DFT results

CsZn2InF6 (No. 225) | hybrid DFT (HSE06) | magnetic moment: 0.00 μB per atom
K4WMoTc2O12 (I41/amd) | r2SCAN+rVV10 | calculated band gap: 0.72 eV
thiazyl fluoride trimer (No. 148) | r2SCAN+D4 | density: 2.37 g/cm³ | energy above competing phases: 393 meV/atom; vs lab value: N3S3F3 (P-421c): density = 2.326 g/cm³
pure-silica chabazite (silicon(IV) oxide) | DFT (r2SCAN) | magnetic moment: 0.00 μB per atom
CsCu2Cl3 (No. 63) | DFT-PBE | formation energy: -0.99 eV per atom
VMo3 (Fm-3m) | DFT (r2SCAN) | density: 9.38 g/cm³ | energy above competing phases: -52 meV/atom | cohesive energy: 5.49 eV/atom | states at Fermi level: 0.50 per eV per atom
Sr2Fe2O5 (No. 123) | DFT (r2SCAN) | largest atomic moment: 3.68 μB | magnetisation: 0.00 T | lead of parallel spins over the best other order: -74.1 meV per magnetic atom; vs lab value: Sr2Fe2O5 (Pnma): ordered moment = 4.5 μB (for Fe, 77 K)
InAlO3 (No. 161) | DFT-PBE | volume: 10.5 Å³ per atom
La3In (No. 139) | DFT (r2SCAN) (remark: the magnetic order is undecided) | magnetic moment: 0.17 μB per atom
SrPbRu2O6 (No. 139) | DFT (r2SCAN) | magnetic moment: 0.40 μB per atom
MnMo2N3 (No. 123) | DFT (r2SCAN) | density: 7.36 g/cm³ | cohesive energy: 5.06 eV/atom | states at Fermi level: 0.364 per eV per atom
Tl4Ca3Mn2S7 (P3m1) | DFT (r2SCAN) | lead of the lowest order, collinear or not, over parallel spins: 260 meV per magnetic atom
Ra3BaCo4O12 (No. 187) | r2SCAN+U (remark: the magnetic order is undecided) | magnetic moment: 0.00 μB per atom
La2ZnO4 (No. 139) | hybrid DFT (HSE06) | calculated band gap: 2.13 eV
Na2LaAcS4 (No. 166) | r2SCAN+rVV10 | formation energy: -2.11 eV per atom
EuNi2Ru2B4 (No. 77) | DFT-PBE | largest atomic moment: 6.50 μB | magnetisation: 0.75 T | size of the spin polarisation at Fermi level: 26 % | lead of parallel spins over the best other order: 2 meV per magnetic atom